Computed values

compound & symmetry & system & theory & remark & structural energy difference relative to the P4/mmm form [meV atom⁻¹] \\
\hline
ordered BaZr$_{0.5}$Ti$_{0.5}$O$_3$ & #123 & relaxed from a Pmm2 structure & PBE+U & doubtful: it includes the strain energy of another functional's geometry & -0.02 \\